First-principles data

HSE06 predicts that Ba2CdSe2F2 [P-4m2] (+3.6% shear strain between [100] and [001]) has an absorption edge at α = 10 μm⁻¹ of 3.883 eV, a reflectance (589 nm) of 13.90 %, a n at 589 nm of 2.189, an absorption index k at 589 nm of 0.000, a n at 193 nm of 2.220 and an absorption index k at 193 nm of 1.511.
HSE06 gives ordered Mo0.75W0.25S3 [Cm] an absorption edge at α = 10 μm⁻¹ of 1.977 eV, a reflectance (589 nm) of 36.66 %, a n at 589 nm of 3.931, an absorption index k at 589 nm of 0.713, a n at 193 nm of 1.585 and an absorption index k at 193 nm of 1.742.